PBEsol on HSE06 geometries predicts that an Al vacancy defect in theta-Al2O3 (charge 0, spin 3/2, on the Al site with 4 O at a mean 1.77 Å, about C2 symmetry, nucleus: O with 4 Al at 1.81 to 2.03 Å, 2.63 Å from the atom with the most spin, mean of 4 alike) (remark: the ground state is unsure) has an isotropic ¹⁷O hyperfine coupling a of -1.47 MHz, an axial ¹⁷O hyperfine coupling b (A∥ = a + 2b) of -2.47 MHz, a quadrupole coupling eQVzz/h of ¹⁷O of -0.91 MHz and a net spin on the atom (in its Voronoi cell) of 0.043 electrons.
HSE06 predicts that a N substitutional on O next to a Cu substitutional on Zn in ZnO (charge +2, spin 1, about Cs symmetry, nucleus: O with 4 Zn at 1.94 to 1.97 Å, 2.89 Å from the atom with the most spin, mean of 2 alike) has an isotropic ¹⁷O hyperfine coupling a of -1.81 MHz, an axial ¹⁷O hyperfine coupling b (A∥ = a + 2b) of -1.12 MHz, a quadrupole coupling eQVzz/h of ¹⁷O of 0.65 MHz, a field-gradient asymmetry η of 0.63, a net spin on the atom (in its Voronoi cell) of 0.011 electrons and a net s spin on the atom (in its PAW sphere) of 0.001 electrons.
HSE06 gives a vacancy of O in α-quartz SiO2 in P3221 (charge +1, spin 1/2, about C1 symmetry, nucleus: O with 2 Si at 1.61 to 1.62 Å, 1.62 Å from the atom with the most spin, the highest in isotropic coupling's size of 3 such) (remark: this charge is never the stable one) an isotropic ¹⁷O hyperfine coupling a of -94.9 MHz, an axial ¹⁷O hyperfine coupling b (A∥ = a + 2b) of -8.27 MHz, a quadrupole coupling eQVzz/h of ¹⁷O of -5.39 MHz, a field-gradient asymmetry η of 0.15, a net spin on the atom (in its Voronoi cell) of 0.061 electrons and a net s spin on the atom (in its PAW sphere) of 0.011 electrons.
HSE06 gives a Fe substitutional on Ti in rutile TiO2 in P42/mnm, No. 136 (charge +1, spin 3/2, about C2v symmetry, nucleus: O with 3 Ti at 1.93 to 1.98 Å, 3.49 Å from the atom with the most spin, mean of 2 alike) (remark: this charge is never the stable one; the ground state is unsure) an isotropic ¹⁷O hyperfine coupling a of -0.44 MHz, an axial ¹⁷O hyperfine coupling b (A∥ = a + 2b) of -0.38 MHz, a quadrupole coupling eQVzz/h of ¹⁷O of 1.65 MHz, a field-gradient asymmetry η of 0.73, a net spin on the atom (in its Voronoi cell) of 0.005 electrons and a net p spin on the atom (in its PAW sphere) of 0.004 electrons.